formula, space group, case, theory, remark, calculated bandgap [eV], experiment
Ag₂Ga₂SeS₃, "Cm, #8", P1 order with 67% unlike pairs, HSE06@PBE, -, 1.41, -
SiCO₄, "Cmmm, #65", at 2 GPa, PBE+D3(BJ), -, 2.19, -
R-niobium(V) oxide, "C2/m, #12", -, HSE06@PBE, doubtful: the result may owe much to the strain of another method's geometry, 4.36, Nb2O5 (amorphous): band gap = 3.4 eV
YScAlN₃, "P3m1, #156", -, GW (G0W0 from LDA), -, 1.22, -
NbW₃, "Cmmm, #65", -, revTPSS, -, 0.00, -
HfSi₃O₈, "P2, #3", "+1.5% biaxial strain in the (001) plane, other dimensions held", r²SCAN, -, 5.20, -
Ta₃Nb₃C₂N₄, "P3̄m1, #164", -, GGA-PBEsol, -, 0.00, -
tetragonal potassium hydrogen difluoride, -, +0.75% uniaxial strain along [100], GGA-PBEsol, -, 6.80, -